Within RPBE on rescaled r²SCAN geometries, an unsupported 1.07-nm-thick nanosheet with (001) faces, made of orthorhombic TiSi₂ [Fddd, #70] (lattice parameters ordered a < b < c, thickness 5 atomic layers, top face covered with an ordered layer of adsorbed oxygen at 5.1 atoms/nm², [1-10] transport at 300 K) (remark: not checked against measurements) is found to have a Sharvin conductance per width GSh/W at a Fermi-level offset of -0.2 eV of 5.41 G₀/nm, a Sharvin conductance per width GSh/W at a Fermi-level offset of -0.1 eV of 5.55 G₀/nm, a Sharvin conductance per width GSh/W at a Fermi-level offset of +0.1 eV of 5.75 G₀/nm and a Sharvin conductance per width GSh/W at a Fermi-level offset of +0.2 eV of 6.27 G₀/nm. A free-standing 1.12 nm thick (10-10) film of MoP [P-6m2] (8 atomic layers, unlike faces with the top one P-terminated, with 9.7 F atoms/nm² adsorbed in an ordered layer on the top face, 300 K, current along [1-210]) was studied in r²SCAN (remark: not checked against measurements), where its ballistic conductance normalised to width equals 7.75 G₀/nm, its ballistic Landauer conductance per cross-sectional area G/A equals 0.536 ×10¹⁵ S/m², its ballistic conductance per unit area relative to bulk equals 0.893, its σ/σ_bulk (same constant τ) equals 0.618 and its fraction of the adsorbate-free film's ballistic conductance along the same lattice direction equals 0.968. A free-standing 2.99 nm thick (110) film of TiN [Fm-3m] (20 atomic layers, 300 K, current along [1-10]) was studied in r²SCAN (remark: not checked against measurements), where its ballistic conductance normalised to width equals 31.2 G₀/nm, its ballistic Landauer conductance per cross-sectional area G/A equals 0.808 ×10¹⁵ S/m², its ballistic conductance per unit area relative to bulk equals 0.643 and its σ/σ_bulk (same constant τ) equals 0.458. Within r²SCAN, an unsupported 1.13-nm-thick nanosheet with (111) faces, made of cubic AlPt [P2₁3, #198] (16-atomic-layer slab, asymmetrically terminated, top ending in Pt and truncated 0.87 Å above the next Al layer, 300 K, J ∥ [10-1]) (remark: not checked against measurements) is found to have a Sharvin conductance per width GSh/W at a Fermi-level offset of -0.2 eV of 3.46 G₀/nm, a Sharvin conductance per width GSh/W at a Fermi-level offset of -0.1 eV of 3.08 G₀/nm, a Sharvin conductance per width GSh/W at a Fermi-level offset of +0.1 eV of 3.63 G₀/nm and a Sharvin conductance per width GSh/W at a Fermi-level offset of +0.2 eV of 3.08 G₀/nm. Within PBEsol + non-self-consistent spin-orbit coupling on rescaled r²SCAN geometries, a free-standing 0.44 nm thick (110) film of Ag [Fm-3m] (3 atomic layers, 300 K, current along [001]) (remark: not checked against measurements) is found to have a Sharvin conductance per width GSh/W at a Fermi-level offset of -0.2 eV of 4.98 G₀/nm, a Sharvin conductance per width GSh/W at a Fermi-level offset of -0.1 eV of 5.12 G₀/nm, a Sharvin conductance per width GSh/W at a Fermi-level offset of +0.1 eV of 5.34 G₀/nm and a Sharvin conductance per width GSh/W at a Fermi-level offset of +0.2 eV of 5.45 G₀/nm. An unsupported 0.54-nm-thick nanosheet with (100) faces, made of cubic Cu [Fm-3m, #225] (3 ML, T = 300 K, I ∥ [001]) was studied in PBEsol on rescaled r²SCAN geometries (remark: not checked against measurements), where its ballistic conductance normalised to width equals 8.29 G₀/nm, its ballistic Landauer conductance per cross-sectional area G/A equals 1.20 ×10¹⁵ S/m², its ballistic conductance per unit area relative to bulk equals 1.08 and its σ/σ_bulk (same constant τ) equals 1.04. Within PBEsol on rescaled r²SCAN geometries, an unsupported 0.5-nm-thick nanosheet with (100) faces, made of tetragonal Al₂Cu [I4/mcm, #140] (atomic layers: 5, termination: Al on both faces, as-cut spacing to next Al layer: 1.09 Å, temperature: 300 K, transport direction: [001]) (remark: not checked against measurements) is found to have a Sharvin conductance per width GSh/W at a Fermi-level offset of -0.2 eV of 10.4 G₀/nm, a Sharvin conductance per width GSh/W at a Fermi-level offset of -0.1 eV of 9.90 G₀/nm, a Sharvin conductance per width GSh/W at a Fermi-level offset of +0.1 eV of 8.75 G₀/nm and a Sharvin conductance per width GSh/W at a Fermi-level offset of +0.2 eV of 8.07 G₀/nm. An unsupported 3.05-nm-thick nanosheet with (10-10) faces, made of hexagonal Ru [P6₃/mmc, #194] (26 atomic layers thick, both Ru surface layers 0.78 Å above the subsurface layer as cut, current in the [1-210] direction at 300 K) was studied in RPBE on rescaled r²SCAN geometries (remark: not checked against measurements; functionals differ widely on its moments), where its ballistic conductance normalised to width equals 48.4 G₀/nm, its ballistic Landauer conductance per cross-sectional area G/A equals 1.22 ×10¹⁵ S/m², its ballistic conductance per unit area relative to bulk equals 0.849, its σ/σ_bulk (same constant τ) equals 0.696 and its relative contribution of the majority spin channel to the total ballistic conductance equals 50 %. Within PBEsol + non-self-consistent spin-orbit coupling on rescaled r²SCAN geometries, an unsupported 0.31-nm-thick nanosheet with (010) faces, made of orthorhombic RhSi [Pnma, #62] (2 ML, T = 300 K, I ∥ [100]) (remark: not checked against measurements; very sensitive to the Fermi level) is found to have a ballistic conductance normalised to width of 1.68 G₀/nm, a ballistic Landauer conductance per cross-sectional area G/A of 0.424 ×10¹⁵ S/m², a ballistic conductance per unit area relative to bulk of 3.59 and a σ/σ_bulk (same constant τ) of 7.08. An unsupported 1.02-nm-thick nanosheet with (100) faces, made of cubic RuSi [Pm-3m, #221] (7 atomic layers thick, Si-terminated top and bottom, current in the [011] direction at 300 K) was studied in PBEsol + non-self-consistent spin-orbit coupling on rescaled r²SCAN geometries (remark: not checked against measurements; functionals differ widely on its moments), where its Sharvin conductance per width GSh/W at a Fermi-level offset of -0.2 eV equals 8.84 G₀/nm, its Sharvin conductance per width GSh/W at a Fermi-level offset of -0.1 eV equals 10.3 G₀/nm, its Sharvin conductance per width GSh/W at a Fermi-level offset of +0.1 eV equals 10.2 G₀/nm and its Sharvin conductance per width GSh/W at a Fermi-level offset of +0.2 eV equals 10.2 G₀/nm. An unsupported 0.59-nm-thick nanosheet with (001) faces, made of tetragonal NbAs [I4₁md, #109] (thickness: 4 atomic layers, termination: asymmetric (Nb on top), top-side adsorbate: ordered N at 8.3 atoms/nm², temperature: 300 K, transport axis: in-plane <100> with the higher conductance) was studied in RPBE on rescaled r²SCAN geometries (remark: not checked against measurements), where its Sharvin conductance per width GSh/W at a Fermi-level offset of -0.2 eV equals 6.19 G₀/nm, its Sharvin conductance per width GSh/W at a Fermi-level offset of -0.1 eV equals 6.98 G₀/nm, its Sharvin conductance per width GSh/W at a Fermi-level offset of +0.1 eV equals 4.59 G₀/nm and its Sharvin conductance per width GSh/W at a Fermi-level offset of +0.2 eV equals 3.64 G₀/nm. Within RPBE on rescaled r²SCAN geometries, a free-standing 0.71 nm thick (0001) film of WC [P-6m2] (5 atomic layers, both faces W-terminated, 300 K, current along [11-20]) (remark: not checked against measurements) is found to have a Sharvin conductance per width GSh/W at a Fermi-level offset of -0.2 eV of 5.80 G₀/nm, a Sharvin conductance per width GSh/W at a Fermi-level offset of -0.1 eV of 5.44 G₀/nm, a Sharvin conductance per width GSh/W at a Fermi-level offset of +0.1 eV of 4.84 G₀/nm and a Sharvin conductance per width GSh/W at a Fermi-level offset of +0.2 eV of 4.51 G₀/nm. An unsupported 1.23-nm-thick nanosheet with (111) faces, made of cubic CoSi₂ [Fm-3m, #225] (12-atomic-layer slab, both surfaces Si-terminated, unrelaxed spacing of 0.77 Å to the subsurface Co layer, ordered N adlayer (8.2 atoms/nm²) on the top surface, T = 300 K, transport along [1-21]) was studied in PBEsol on rescaled r²SCAN geometries (remark: not checked against measurements), where its ballistic conductance normalised to width equals 11.4 G₀/nm, its ballistic Landauer conductance per cross-sectional area G/A equals 0.719 ×10¹⁵ S/m², its ballistic conductance per unit area relative to bulk equals 0.878, its σ/σ_bulk (same constant τ) equals 0.571 and its fraction of the adsorbate-free film's ballistic conductance along the same lattice direction equals 0.841. Within PBEsol on rescaled r²SCAN geometries, an unsupported 1.21-nm-thick nanosheet with (110) faces, made of cubic AlNi [Pm-3m, #221] (6 atomic planes, ordered array of 8.6 H adatoms per nm² on the upper surface, at 300 K, current flow in the [001] direction) (remark: not checked against measurements) is found to have a ballistic conductance normalised to width of 12.5 G₀/nm, a ballistic Landauer conductance per cross-sectional area G/A of 0.798 ×10¹⁵ S/m², a ballistic conductance per unit area relative to bulk of 0.802, a σ/σ_bulk (same constant τ) of 0.610 and a fraction of the adsorbate-free film's ballistic conductance along the same lattice direction of 0.798. Within r²SCAN, an unsupported 0.65-nm-thick nanosheet with (112) faces, made of tetragonal TaP [I4₁md, #109] ([1-10] transport at 300 K, 6 atomic planes, top and bottom surfaces differ, upper one terminated by Ta) (remark: not checked against measurements; magnetic here, unlike the bulk, perhaps spuriously; functionals differ widely on its moments) is found to have a ballistic conductance normalised to width of 1.74 G₀/nm, a ballistic Landauer conductance per cross-sectional area G/A of 0.207 ×10¹⁵ S/m², a ballistic conductance per unit area relative to bulk of 3.83, a σ/σ_bulk (same constant τ) of 1.29 and a relative contribution of the majority spin channel to the total ballistic conductance of 56 %. Within GGA-PBEsol, a free-standing 0.8 nm thick (110) film of CoAl [Pm-3m] (4 atomic layers, with 8.9 H atoms/nm² adsorbed in an ordered layer on the top face, 300 K, current along [1-10]) (remark: not checked against measurements) is found to have a ballistic conductance normalised to width of 5.49 G₀/nm, a ballistic Landauer conductance per cross-sectional area G/A of 0.532 ×10¹⁵ S/m², a ballistic conductance per unit area relative to bulk of 1.22, a σ/σ_bulk (same constant τ) of 0.959 and a fraction of the adsorbate-free film's ballistic conductance along the same lattice direction of 0.952. Within RPBE on rescaled r²SCAN geometries, an unsupported 0.75-nm-thick nanosheet with (100) faces, made of cubic AlRu [Pm-3m, #221] (5 atomic layers thick, Al-terminated top and bottom, top side covered with 5.6 ordered O adatoms per nm², current in the [010] direction at 300 K) (remark: not checked against measurements) is found to have a ballistic conductance normalised to width of 5.33 G₀/nm, a ballistic Landauer conductance per cross-sectional area G/A of 0.547 ×10¹⁵ S/m², a ballistic conductance per unit area relative to bulk of 0.441, a σ/σ_bulk (same constant τ) of 0.329 and a fraction of the adsorbate-free film's ballistic conductance along the same lattice direction of 1.12. A free-standing 1.24 nm thick (111) film of NiSi2 [Fm-3m] (12 atomic layers, both faces Si-terminated and cut 0.78 Å above the next Ni layer, 300 K, current along [1-21]) was studied in PBEsol on rescaled r²SCAN geometries (remark: not checked against measurements), where its Sharvin conductance per width GSh/W at a Fermi-level offset of -0.2 eV equals 6.69 G₀/nm, its Sharvin conductance per width GSh/W at a Fermi-level offset of -0.1 eV equals 6.98 G₀/nm, its Sharvin conductance per width GSh/W at a Fermi-level offset of +0.1 eV equals 10.0 G₀/nm and its Sharvin conductance per width GSh/W at a Fermi-level offset of +0.2 eV equals 10.3 G₀/nm. Within PBEsol on rescaled r²SCAN geometries, an unsupported 1.18-nm-thick nanosheet with (111) faces, made of cubic ScAl₃ [Pm-3m, #221] (5 atomic planes, ordered array of 3.5 N adatoms per nm² on the upper surface, at 300 K, current flow in the [1-21] direction) (remark: not checked against measurements) is found to have a ballistic conductance normalised to width of 4.61 G₀/nm, a ballistic Landauer conductance per cross-sectional area G/A of 0.304 ×10¹⁵ S/m², a ballistic conductance per unit area relative to bulk of 0.536, a σ/σ_bulk (same constant τ) of 0.243 and a fraction of the adsorbate-free film's ballistic conductance along the same lattice direction of 0.870. Within PBEsol on rescaled r²SCAN geometries, a free-standing 0.66 nm thick (100) film of CoSi [P213] (12 atomic layers, both faces Co/Si-terminated and cut 0.87 Å above the next Co/Si layer, with 5.2 F atoms/nm² adsorbed in an ordered layer on the top face, 300 K, current along the more conductive in-plane <100> axis) (remark: not checked against measurements; functionals differ widely on its moments) is found to have a ballistic conductance normalised to width of 2.50 G₀/nm, a ballistic Landauer conductance per cross-sectional area G/A of 0.294 ×10¹⁵ S/m², a ballistic conductance per unit area relative to bulk of 3.89, a σ/σ_bulk (same constant τ) of 3.75, a relative contribution of the majority spin channel to the total ballistic conductance of 77 % and a fraction of the adsorbate-free film's ballistic conductance along the same lattice direction of 0.731. Within RPBE on rescaled r²SCAN geometries, a free-standing 0.51 nm thick (100) film of NiSi [Pnma] (8 atomic layers, both faces Si-terminated and cut 0.87 Å above the next Ni layer, 300 K, current along [010]) (remark: not checked against measurements) is found to have a Sharvin conductance per width GSh/W at a Fermi-level offset of -0.2 eV of 7.08 G₀/nm, a Sharvin conductance per width GSh/W at a Fermi-level offset of -0.1 eV of 6.97 G₀/nm, a Sharvin conductance per width GSh/W at a Fermi-level offset of +0.1 eV of 5.67 G₀/nm and a Sharvin conductance per width GSh/W at a Fermi-level offset of +0.2 eV of 6.21 G₀/nm. An unsupported 1.76-nm-thick nanosheet with (111) faces, made of cubic Rh [Fm-3m, #225] (8 atomic planes, ordered array of 8 H adatoms per nm² on the upper surface, at 300 K, current flow in the [1-21] direction) was studied in PBEsol on rescaled r²SCAN geometries (remark: not checked against measurements; functionals differ widely on its moments), where its Sharvin conductance per width GSh/W at a Fermi-level offset of -0.2 eV equals 39.9 G₀/nm, its Sharvin conductance per width GSh/W at a Fermi-level offset of -0.1 eV equals 38.4 G₀/nm, its Sharvin conductance per width GSh/W at a Fermi-level offset of +0.1 eV equals 39.2 G₀/nm and its Sharvin conductance per width GSh/W at a Fermi-level offset of +0.2 eV equals 38.3 G₀/nm. Within RPBE on rescaled r²SCAN geometries, an unsupported 2.23-nm-thick nanosheet with (110) faces, made of cubic Mo [Im-3m, #229] (10 ML, T = 300 K, I ∥ [1-1-1]) (remark: not checked against measurements) is found to have a ballistic conductance normalised to width of 36.5 G₀/nm, a ballistic Landauer conductance per cross-sectional area G/A of 1.26 ×10¹⁵ S/m², a ballistic conductance per unit area relative to bulk of 1.03 and a σ/σ_bulk (same constant τ) of 0.880. Within r²SCAN, an unsupported 0.21-nm-thick nanosheet with (110) faces, made of cubic AlRh [Pm-3m, #221] (thickness 1 ML, temperature 300 K, current direction [1-10]) (remark: not checked against measurements; magnetic here, unlike the bulk, perhaps spuriously) is found to have a ballistic conductance normalised to width of 2.79 G₀/nm, a ballistic Landauer conductance per cross-sectional area G/A of 1.03 ×10¹⁵ S/m², a ballistic conductance per unit area relative to bulk of 2.49, a σ/σ_bulk (same constant τ) of 2.95 and a relative contribution of the majority spin channel to the total ballistic conductance of 63 %.